compound & symmetry & case & functional & computed E_gap [eV] & experiment \\
\hline
Nb2SeS3Br4 & Cm & - & rVV10 & 1.15 & - \\
Heusler FeCo2In & Fm-3m & - & PW91 & 0.00 & - \\
rhombohedral Al3C3Zn & R3m & - & vdW-DF & 0.00 & - \\
Sb4S5Se & Cm & - & GLLB-SC & 0.48 & - \\
alpha-Sn & Fd-3m & (110) face, 11.5 Å film, hydrogen-capped & DFT-PBE & 0.38 & bulk Sn (α, Fd-3m): band gap 0.0 eV (0 K) \\
monoclinic ordered Sn0.5Ge0.5Sb2Te4 & P2/m & - & DFT-r2SCAN & 0.24 & - \\
vacancy-ordered double perovskite Cs2I6Te & - & (111) face, 6.7 Å film & PBE0@PBE & 2.99 & bulk Cs2I6Te (Fm-3m): optical gap 1.59 eV (approximate, UV-visible diffuse reflectance) \\
tetragonal ordered ZnSe0.5Te0.25S0.25 & I-42m & - & HSE06@PBE & 2.28 & - \\